Computed values

According to HISS, an N vacancy near the interface of Si₃N₄ deposited on the polar faces of Al₀.₂₅Ga₀.₇₅N (2.3 Å into the amorphous Si3N4 from interface 2, the N face, (000-1), of Al0.25Ga0.75N against Si3N4, at a site bonded to 3 Si) (remark: one site in one model; a metastable level in HSE06; a nearby site is lower; a lower state of another sort isn't counted; the defect moves or rebonds away from this site; not converged with the cell's size; the same calculation in HSE06 missed its lab check) has a trap energy ET − EV for the 0/-1 transition, with respect to the Al₀.₂₅Ga₀.₇₅N valence band of 2.59 eV.